Ca2OTe (I-42d, no. 122) by r2SCAN+D3(BJ) => reciprocal of the direction-averaged inverse hole effective mass 1.883 mₑ
F6HfSr (Fm-3m, no. 225) by DFT (PBEsol) (remark: doubtful) => reciprocal of the direction-averaged inverse hole effective mass 5.996 mₑ
BaMgTe2 (R3m) by r2SCAN meta-GGA => reciprocal of the direction-averaged inverse hole effective mass 0.321 mₑ
Ba4MgS5 (R-3m, no. 166) by r2SCAN+D3(BJ) => reciprocal of the direction-averaged inverse hole effective mass 0.862 mₑ
Al2As3Ga2Sb (Cmm2, no. 35) by HLE17 => reciprocal of the direction-averaged inverse hole effective mass 0.156 mₑ
At2Cd (P42/nmc, no. 137) by HLE17 (remark: doubtful) => reciprocal of the direction-averaged inverse hole effective mass 0.913 mₑ
HfSn2GeO8 (C2/m) by DFT (PBEsol) => reciprocal of the direction-averaged inverse hole effective mass 1.594 mₑ, arithmetic mean of the Voigt and Reuss shear moduli 98.91 GPa, Hill-averaged Young's modulus 255.8 GPa, Hill-averaged Poisson ratio 0.293, longitudinal sound velocity vl (polycrystalline) 6.753 km s⁻¹
Bi2CsKO4 (C2, no. 5) by r2SCAN+D3(BJ) => reciprocal of the direction-averaged inverse hole effective mass 1.941 mₑ
AsBeLi (P63/mmc, no. 194) by DFT (PBEsol) => reciprocal of the direction-averaged inverse hole effective mass 0.372 mₑ, arithmetic mean of the Voigt and Reuss shear moduli 39.03 GPa, Hill-averaged Young's modulus 93.41 GPa, elastic stiffness constant C11 192.6 GPa, elastic stiffness constant C12 50.03 GPa
AsCsP2Zn4 (P4/mmm, no. 123) by MGGAC => reciprocal of the direction-averaged inverse hole effective mass 0.411 mₑ
Al2CaSe4 (I422, no. 97) by TASK (remark: doubtful) => reciprocal of the direction-averaged inverse hole effective mass 1.054 mₑ
Br4Cl2InLiNa2 (P1, no. 1) by r2SCAN meta-GGA => reciprocal of the direction-averaged inverse hole effective mass 3.310 mₑ, max. Γ phonon freq. (computed cell) 257.0 cm-1, ΔE_mix vs. R3 Na2LiInBr6 and R3 Na2LiInCl6 0.463 meV per atom
MgO4Te (I-4, no. 82) by AM05 (remark: doubtful) => reciprocal of the direction-averaged inverse hole effective mass 7.629 mₑ
Al2GaN3 (I-4m2, no. 119), ε_biax = -3% in the (001) plane, all other strains zero by MS2 (remark: doubtful) => reciprocal of the direction-averaged inverse hole effective mass 0.595 mₑ
ordered Na0.5Li1.5O (P-4m2, no. 115) by r2SCAN meta-GGA (remark: doubtful) => reciprocal of the direction-averaged inverse hole effective mass 1.777 mₑ
AlHgIS (P3m1, no. 156) by rVV10 => reciprocal of the direction-averaged inverse hole effective mass 0.548 mₑ, arithmetic mean of the Voigt and Reuss shear moduli 11.82 GPa, Hill-averaged Young's modulus 30.48 GPa, elastic stiffness constant C11 68.44 GPa, elastic stiffness constant C12 21.22 GPa
Li2ZrSe3 (C2/m) by r2SCAN meta-GGA => reciprocal of the direction-averaged inverse hole effective mass 0.434 mₑ, max. Γ phonon freq. (computed cell) 300.9 cm-1
Mg5Se2Te4Zn (P3m1, no. 156) by vdW-DF-C09 => reciprocal of the direction-averaged inverse hole effective mass 0.428 mₑ
La2O2Pt (I4/mmm, no. 139) by TASK => reciprocal of the direction-averaged inverse hole effective mass 0.409 mₑ
GaK2LuO4 (P2/m, no. 10) by r2SCAN meta-GGA (remark: doubtful) => reciprocal of the direction-averaged inverse hole effective mass 1.563 mₑ
BiO8ScV2 (I-4m2, no. 119) by r2SCAN meta-GGA => reciprocal of the direction-averaged inverse hole effective mass 1.139 mₑ, arithmetic mean of the Voigt and Reuss shear moduli 47.43 GPa, Hill-averaged Young's modulus 127.8 GPa, max. Γ phonon freq. (computed cell) 912.9 cm-1, ΔE_mix vs. I41/amd BiVO4 and I41/amd ScVO4 34.40 meV per atom, Hill-averaged Poisson ratio 0.347
Pb4Se2SnTe3 (R3m, no. 160) by DFT (PBEsol) (remark: doubtful: the gap is so narrow that the bands may be inverted) => reciprocal of the direction-averaged inverse hole effective mass 0.106 mₑ
CsKNa2S2 (P4mm) by MGGAC => reciprocal of the direction-averaged inverse hole effective mass 1.605 mₑ
Cs2Cu2Cl2IBr (Amm2) by AM05 (remark: doubtful) => reciprocal of the direction-averaged inverse hole effective mass 3.156 mₑ